Compound & Space group & Method & Remark & Calculated VBM–CBM gap [eV] \\
\hline
Au$_{6}$InZn & P4/mmm, #123 & DFT-r2SCAN & - & 0.00 \\
CoRh$_{2}$Te$_{4}$ & C2/m, #12 & DFT-HSE06 & - & 0.00 \\
AgBr$_{6}$KSn$_{2}$ & P1, #1 & DFT-HSE06 & - & 3.18 \\
F$_{6}$OSn$_{4}$ & P2$_{1}$2$_{1}$2$_{1}$, #19 & DFT-r2SCAN & - & 3.40 \\
RbSnBrCl2 & P21/m & r²SCAN+rVV10 & - & 3.10 \\
Al$_{4}$Br$_{4}$La$_{5}$ & I4/mcm, #140 & r²SCAN+rVV10 & - & 0.00 \\
Nd2O2(CO3) & Cmcm & DFT-HSE06 & 4f levels left out & 5.54 \\
Cs$_{3}$ErPm$_{2}$Te$_{6}$ & C2/m, #12 & DFT-HSE06 & 4f levels left out & 1.88 \\
FeGeNi$_{2}$ & P4/mmm, #123 & DFT-HSE06 & - & 0.00 \\
Sr2AgAuBi2 & P3m1 & DFT-HSE06 & - & 0.00 \\
Cl$_{6}$IrMg & C2, #5 & DFT-HSE06 & - & 0.67 \\
Ba$_{2}$Cs$_{3}$NpS$_{6}$ & C2/m, #12 & DFT-HSE06 & - & 1.81 \\